{"formula": "ScCoGa (100) surface", "sg": "Pnma", "xc": "DFT (r2SCAN)", "γ_surf [J m⁻²]": 1.5}
{"formula": "Ca₂Hg₅In", "sg": "Pmmn", "xc": "DFT (r2SCAN)", "volume [A^3/atom]": 24}
{"formula": "Mg3In28CrN32", "sg": "P3m1", "xc": "r2SCANh", "density [g/cc]": 6.54, "energy relative to competing phases [meV atom⁻¹]": 29}
{"formula": "La₄Bi₂MgO₄", "sg": "I4/mmm", "xc": "DFT (r2SCAN)", "modulus of rigidity [GPa]": 39, "Young's modulus E [GPa]": 101}
{"formula": "V4Mn2CoSi", "sg": "R-3m", "case": "(0001) surface", "xc": "DFT (r2SCAN)", "γ_surf [J m⁻²]": 2.5}
{"formula": "vanadium(IV) oxide", "sg": "P2₁/c", "xc": "hybrid DFT (HSE06)", "calculated energy gap [eV]": 2.0, "expt.": "optical gap = 0.62 eV (monoclinic, semiconducting phase, just below the 340 K transition, optical measurements)"}
{"formula": "VSb₂I₂", "sg": "P3̄m1", "xc": "r2SCAN+D3", "modulus of rigidity [GPa]": 13, "Young's modulus E [GPa]": 33}
{"formula": "Zr2O3Te", "sg": "P4/nmm", "xc": "r2SCAN+rVV10", "density [g/cc]": 6.46, "energy relative to competing phases [meV atom⁻¹]": 35, "cohesive energy [eV/atom]": 6.92}
{"formula": "NiSn2F6", "sg": "Pa-3", "xc": "r2SCAN+U", "modulus of rigidity [GPa]": 12, "Young's modulus E [GPa]": 27}
{"formula": "Zr₃Ge₂C₂", "sg": "P3̄m1", "xc": "DFT (r2SCAN)", "volume [A^3/atom]": 16}
{"formula": "orthorhombic Gd₂TiO₅ (210) surface", "case": "against: GaAs", "xc": "DFT (r2SCAN)", "semilocal IP [eV]": 6.41, "semilocal electron affinity χ = E_vac − EC [eV]": 2.58}
{"formula": "ordered NaSn₀.₅Ge₀.₅P", "sg": "Pmn2₁", "xc": "r2SCAN+rVV10", "magnetization M [μB/atom]": 0.0}
{"formula": "potassium hexafluorovanadate(V)", "sg": "Ia3̄", "xc": "DFT (r2SCAN)", "formation energy from the elements [eV/atom]": -3.1}
{"formula": "Mg₃Pt₃Au₂B", "sg": "P6̄2m", "xc": "revTPSS", "density [g/cc]": 13.03, "Fermi-level density of states [per eV per atom]": 0.24}
{"formula": "ScGeSe₃ (010) surface", "sg": "Cmc2₁", "xc": "r2SCAN+D4", "γ_surf [J m⁻²]": 0.1}
{"formula": "VO₂Br", "sg": "P2₁/m", "xc": "r2SCAN+rVV10", "formation energy from the elements [eV/atom]": -2.0}
{"formula": "YV₇S₁₄", "sg": "P3̄", "xc": "DFT (r2SCAN)", "remark": "the magnetic order is undecided", "magnetization M [μB/atom]": 0.5}
{"formula": "Ac₂Sn₂O₇", "sg": "Fd3̄m", "xc": "hybrid DFT (HSE06)", "volume [A^3/atom]": 15}
{"formula": "NbWSi", "sg": "P6̄2m", "xc": "DFT (r2SCAN)", "B0 [GPa]": 244}
{"formula": "Ca₃Sc₈In₃S₁₆", "sg": "R3̄m", "xc": "r2SCAN+rVV10", "surface energy of the most stable facet and termination [J m⁻²]": 0.20}
{"formula": "FeW4(N3)23NBr", "sg": "P1", "xc": "r2SCAN+rVV10", "density [g/cc]": 2.74, "energy relative to competing phases [meV atom⁻¹]": 657, "cohesive energy [eV/atom]": 4.42}
{"formula": "Ti₂₉S₃₀", "sg": "Cm", "xc": "DFT-PBEsol", "volume [A^3/atom]": 14}
{"formula": "AgCuMgSiS4", "sg": "I-4", "xc": "hybrid DFT (HSE06)", "calculated smallest direct gap [eV]": 3.04, "calculated band gap with SOC [eV]": 2.91, "density [g/cc]": 3.59, "energy relative to competing phases [meV atom⁻¹]": 22}
{"formula": "Nb₂NSe₂", "sg": "R3̄m", "xc": "r2SCAN+rVV10", "remark": "the magnetic order is undecided", "largest site-resolved magnetic moment [μB]": 0.08, "saturation magnetic polarisation Js [T]": 0.05, "unsigned degree of spin polarisation at EF [%]": 15}
{"formula": "LuTa₃O₉", "sg": "P2₁/m", "xc": "r2SCANh", "magnetization M [μB/atom]": 0.0}
{"formula": "Ta₄C₃N", "sg": "Pm3̄m", "xc": "DFT-PBEsol", "formation energy from the elements [eV/atom]": -0.8}
{"formula": "Ir₂TaGa", "sg": "Fm3̄m", "xc": "DFT (r2SCAN)", "density [g/cc]": 17.16, "energy relative to competing phases [meV atom⁻¹]": 246, "cohesive energy [eV/atom]": 6.67, "Fermi-level density of states [per eV per atom]": 0.66}
{"formula": "V₃Mo₂B₁₂ (0001) surface", "sg": "P6/mmm", "xc": "DFT (r2SCAN)", "γ_surf [J m⁻²]": 1.1}
{"formula": "Be₂GaPN₄", "sg": "Pc", "xc": "DFT (r2SCAN)", "B0 [GPa]": 220}
{"formula": "Ca₃PbSnAs₂Se₂", "sg": "P3̄m1", "xc": "r2SCAN+rVV10", "modulus of rigidity [GPa]": 32, "Young's modulus E [GPa]": 77}
{"formula": "ordered Ba₂PtHf₀.₅Ti₀.₅O₆", "sg": "P3̄m1", "xc": "r2SCAN+rVV10", "magnetization M [μB/atom]": 0.0}
{"formula": "Na₃Li₄SrAg₂Mg₂Te₈ (111̄) surface", "sg": "C2/m", "xc": "DFT (r2SCAN)", "γ_surf [J m⁻²]": 0.3}